Crystal; Symmetry; Theory; B_0 [GPa]
SnGeIn2S5; R3m; r2SCAN+rVV10; 35